Formula  Symmetry  Case  Functional  Electronic DOS in a window of about ±0.4 eV centered on the Fermi energy [states/eV per atom]
RuO2  P42/mnm  neutral C interstitial, 24-atom cell  DFT (PBEsol)  0.569